First-principles data

tetragonal GaN (space group #136), Mn-on-Ga substitution (MnGa), 1 in 16 / DFT (PBEsol) / net magnetic moment of the simulation cell (spin only): 4 μB / largest on-site spin moment: 3.164 μB